First-principles data

1. monoclinic ZnSnO₃ in C2/m, at 1.5 GPa: PBE lattice parameter a 12.98 Å, cell length b 3.268 Å, unit-cell parameter c 6.138 Å, mass per unit volume 6.103 g/cm^3, mean nearest-neighbour distance 1.981 Å, shortest Sn–X distance (X in the first shell) 1.998 Å